1. rhombohedral Pd3Se2 [#155]: r2SCAN+rVV10 bulk modulus 105 GPa
2. ScPtCu2 [I4/mmm]: r²SCAN density 10.57 g/cm³, energy above competing phases 40 meV/atom, cohesive energy 4.99 eV/atom, states at Fermi level 0.40 per eV per atom
3. triclinic Sr2P2O7 [#2]: HSE energy of formation -2.90 eV per atom
4. Ag8PdGa7O16 [C2/m]: r²SCAN calculated band gap 0.26 eV
5. orthorhombic CaNiSn3 [#65]: r²SCAN energy of formation -0.41 eV per atom
6. monoclinic SrZnB2O5 [#5]: HSE calculated band gap 5.47 eV
7. tetragonal HfNi4P2(2 0 1) slab [#136], no spin: r²SCAN work function 4.54 eV
8. Heusler Ru2MnSi [Fm-3m]: r²SCAN density 9.31 g/cm³, energy above competing phases -114 meV/atom, cohesive energy 5.68 eV/atom, states at Fermi level 0.49 per eV per atom